| Compound | Functional | Work function [eV] | ΔE_ordering [meV] | Overlayer stress [N/m] | Work of separation (WoS) [J m⁻²] |
|---|---|---|---|---|---|
| Ag(100)\|MgO\|NiO at −0.8% strain | r2SCAN | 3.82 | 111 | 2.40 | 0.592 |